[LDA] Ti2VAu in Ama2 (remark: doubtful: it includes the strain energy of another functional's geometry): E − E(P42/mmc) = -12.82 meV atom⁻¹
[SevenNet-l3i5 (machine-learned potential)] NiFe in Pm-3m: E − E(P42/mmc) = 35.08 meV atom⁻¹